Calculated properties

Pd₂CuIn (No. 139); r2SCAN (remark: without LO-TO splitting); highest phonon wavenumber at q = 0 (without LO–TO splitting) 200 cm^-1